| crystal | symmetry | case | method | remark | change in the fault energy per 1% of sites (estimated for a dilute random solution) [mJ/m²] |
|---|---|---|---|---|---|
| Cu | Fm-3m | Al_Cu at the (111) extrinsic stacking fault | DFT-r2SCAN | this method missed its lab check | -5.8 |